Calculated properties

When the reaction AsH2C(CH3)3(g) → AsHC(CH3)3* + H* (dissociative adsorption) at two bonded surface atoms (bare Si and bare Si) on H/Si(110) surface, H-covered everywhere but the reaction site (periodic surface cell, 1.25 nm²) is calculated with transition-state theory on HSE06-D3(BJ)//r²SCAN+rVV10 with a ωB97M-V cluster correction (remark: r2SCAN+rVV10 missed its lab check on barriers), the log10[k(400 °C)/s⁻¹], starting from the adsorbed state is 7.1, the log10[k(600 °C)/s⁻¹], starting from the adsorbed state is 8.5, the log10[k(800 °C)/s⁻¹], starting from the adsorbed state is 9.4 and the log10[k(1000 °C)/s⁻¹], starting from the adsorbed state is 10.0.